crystal; symmetry; case; functional; remark; result
Cs₅CuSb₂; R3̄m; -; HSE; -; calculated band gap 1.47 eV
MgAgBi; P4/nmm; -; r²SCAN; -; "lattice parameter a 4.512 Å; lattice parameter c 6.936 Å"
NbNi8; I4/mmm; -; MACE-MPA-0 (machine-learned potential); -; "polycrystalline shear modulus in the Voigt-Reuss-Hill approximation 86.38 GPa; Hill-averaged Young's modulus 227.9 GPa; elastic modulus C11 354.4 GPa; elastic modulus C12 102.3 GPa; elastic modulus C13 174.3 GPa; elastic modulus C33 281.4 GPa"
HPbOI; C2/m; isolated sheet, thickness 1 layer; HISS; -; calculated minimum direct energy gap 3.883 eV
hafnium germanate; C2/c; point defect Rh(Ge), site fraction 1/4; r²SCAN; -; "total magnetization of the cell 1.001 μB; maximum spin magnetic moment on a single atom 0.647 μB"
CsLiMgS₂; C2/m; point defect Te(S) (5-fold site), site fraction 1/12; HSE; doubtful: it includes the strain energy of another functional's geometry; substitution energy 1.33 eV
ε-Au₃In; -; (001)-oriented surface, 20.5 Å slab; r²SCAN; -; workfunction 4.64 eV
CoPd3; P63/mmc; -; SevenNet-0 (machine-learned potential); -; V/N 14.6 Å³/atom
La₃AlS₆; R3; -; HSE; -; ΘD (elastic) 265.7 K
MoSi2-type Au₂Al; I4/mmm; (100)-oriented surface, 11.7 Å slab; GGA-PBEsol; -; D(E) averaged from about 0.2 eV below to about 0.2 eV above EF 0.270 states/eV per atom
VB₂F₈; C2/m; -; r2SCAN+D3(BJ); -; heat of formation -3.00 eV/atom
YRh2B2C; -; (100) film, about 8 Å thick, with Pd for the outermost Rh; HSE; -; calculated band gap 0.00 eV
GeSbTe₃; -; isolated sheet; r2SCAN+SOC; doubtful; workfunction 4.97 eV
AlB2-type zirconium boride; -; point defect Ir(Zr), site fraction 1/8; r²SCAN; -; substitution energy 5.15 eV
La₅Ga₄Al; P4/mmm; (110)-oriented surface, 10.5 Å slab; HSE; -; calculated band gap 0.00 eV
W3Mo2S6Se4; Cm; -; PET-OMat-S+D3(BJ) (machine-learned potential); -; B0 55 GPa
BaPt₂In; R3̄m; -; MVS; -; "D(E) averaged from about 0.2 eV below to about 0.2 eV above EF 0.420 states/eV per atom; Fermi velocity averaged over the Fermi surface 5.714 10⁵ m/s"
yttrium selenide fluoride; P6₃/mmc; (112̄0)-oriented surface, 3.9 Å slab; r2SCAN+SOC; -; calculated minimum direct energy gap 1.877 eV
Ba2Zn4InGe3; P-4m2; neutral N interstitial, 30-atom cell; r²SCAN; -; max. displacement of host atoms 0.499 Å
Zr₃Pd₂NiAl₃; P6̄2m; -; MS0; -; V/N 17.0 Å³/atom
Mg2RhIn3; Pmma; neutral Mg vacancy (10-fold site), 24-atom cell, from the pure elements; HSE; doubtful: it includes the strain energy of another functional's geometry; ΔEf 1.33 eV
WAlO₄; C2/m; (110)-oriented surface, 4.8 Å slab; r2SCAN+rVV10; -; calculated minimum direct energy gap 1.307 eV
NiAl₂; Immm; -; vdW-DF-cx; doubtful: it includes the strain energy of another functional's geometry; heat of formation -0.38 eV/atom
PrTeCl; P4/nmm; (100)-oriented surface, 4.4 Å slab; GGA-PBEsol; -; maximum spin magnetic moment on a single atom 2.071 μB